Calculated properties

ZrNiAuSi2 in I-4m2, no. 119 / RPA@r2SCAN / formation energy -0.46 eV/atom
Ru2Si in Pnma, no. 62 / r2SCAN+D3(BJ) / formation energy -0.43 eV/atom
LaNi in P63/mmc, no. 194 / HSE06 hybrid DFT (remark: doubtful: it includes the strain energy of another functional's geometry) / formation energy -0.27 eV/atom [measured: LaNi (Cmcm): formation enthalpy -49.6 kJ/mol, or -0.257 eV/atom (298 K, high temperature calorimetry)]
TiNbPd4Al2 in P-6m2, 1 + 1 superlattice / TPSS (remark: doubtful: it includes the strain energy of another functional's geometry) / formation energy -0.54 eV/atom
Al4Se3STe2 in Cm, no. 8 / MS2 (remark: doubtful: it includes the strain energy of another functional's geometry) / formation energy -0.86 eV/atom
LuAgTe2 in P-3m1, no. 164 / SCAN (remark: doubtful: it includes the strain energy of another functional's geometry) / formation energy -0.90 eV/atom
VPdIr2Pt2 in Cm, no. 8, superlattice, 2/2 stacking / HSE06 hybrid DFT / formation energy -0.23 eV/atom
TaNbFe2Ni4 in P4/mmm, no. 123, superlattice, 1/1 stacking / DFT (PBEsol) / formation energy -0.24 eV/atom
Ta2Cr3Co in R-3m / MACE-MPA-0 (machine-learned potential) / formation energy -0.13 eV/atom
ReB in I41/amd, no. 141 / HSE06 hybrid DFT (remark: doubtful: it includes the strain energy of another functional's geometry) / formation energy -0.12 eV/atom
PdCd2Cu2Au2 in Pmm2, no. 25, superlattice, 1/1 stacking / WC (remark: doubtful: it includes the strain energy of another functional's geometry) / formation energy -0.07 eV/atom
Ag4SiGeS2Te4 in Cm, no. 8, superlattice, 2/2 stacking / optB88-vdW (remark: doubtful: it includes the strain energy of another functional's geometry) / formation energy -0.07 eV/atom
SrNiRuSiGe in P-4m2, no. 115, superlattice, 2/2 stacking / SevenNet-0 (machine-learned potential) / formation energy -0.61 eV/atom
CdSiO3 in Pm-3m, no. 221 / DFT (PBEsol) / formation energy -1.89 eV/atom [measured: CdSiO3 (monoclinic, P21/c): formation enthalpy -1189 kJ/mol (298 K)]
Ag2In in Cmcm, no. 63 / DFT-LDA (remark: doubtful: it includes the strain energy of another functional's geometry) / formation energy -0.04 eV/atom
Nb3S in Pm-3n / HSE06 hybrid DFT / formation energy -0.25 eV/atom
CuAl2-type Ta2Ni in I4/mcm, no. 140 / PET-OMat-S (machine-learned potential) / formation energy -0.24 eV/atom
Hf2Al in Cmcm, no. 63 / r2SCAN meta-GGA / formation energy -0.26 eV/atom
Fe3Co3Pt2 in Pmm2, no. 25, superlattice, 1/1 stacking / MS-B86bl (remark: doubtful: it includes the strain energy of another functional's geometry) / formation energy -0.09 eV/atom
Al2PBi in R-3m / DFT (PBEsol) / formation energy -0.10 eV/atom
BaAgSb in P63/mmc / DFT (PBEsol) / formation energy -0.80 eV/atom
ordered Hf0.5Ti0.5S2 in P-3m1, no. 164, superlattice, 2/2 stacking / r2SCAN+rVV10 (remark: doubtful: it includes the strain energy of another functional's geometry) / formation energy -1.50 eV/atom
Sr2Zn2In4SnPb in P4mm, no. 99, superlattice, 2/2 stacking / GAM (remark: doubtful: it includes the strain energy of another functional's geometry) / formation energy 0.07 eV/atom
cubic perovskite SrGeO3 / HSE06 hybrid DFT / formation energy -2.26 eV/atom
Ag4PtAu in P-3m1, no. 164, superlattice, 3/3 stacking / r2SCAN meta-GGA / formation energy -0.04 eV/atom
WIr2Pt2 in P4/n, no. 85, superlattice, 2/2 stacking / r2SCAN meta-GGA / formation energy -0.21 eV/atom
ZnCoPd6 in P-3m1, no. 164, superlattice, 2/2 stacking / optPBE-vdW (remark: doubtful: it includes the strain energy of another functional's geometry) / formation energy -0.09 eV/atom
BaFeCoP2 in I-4m2, no. 119 / SOGGA / formation energy -0.94 eV/atom
TlF in Cmcm / rev-vdW-DF2 / formation energy -1.76 eV/atom [measured: TlF (distorted NaCl): formation enthalpy -326 kJ/mol, or -1.69 eV/atom]
LuNiAl2 in Cmcm, no. 63 / DFT (PBEsol) / formation energy -0.65 eV/atom
NiO2, 2D sheet / DFT-LDA / formation energy -0.99 eV/atom
BaSrOTe in P4/nmm, no. 129, superlattice, 1/1 stacking / AM05 (remark: doubtful: it includes the strain energy of another functional's geometry) / formation energy -2.19 eV/atom